{"compound": "TlPd₂La₂", "space_group": "P4/mbm", "method": "r²SCAN", "cell volume per atom [Å3/atom]": 25.1}
{"compound": "Cu₄Ti₂HfSi₄", "space_group": "Imm2", "system": "-0.5% biaxial strain parallel to (010)", "method": "CHGNet 0.3.0 (machine-learned potential)", "energy relative to the unstrained structure [meV/atom]": 0.453, "mean in-plane normal stress in the tension-positive convention [GPa]": -0.969}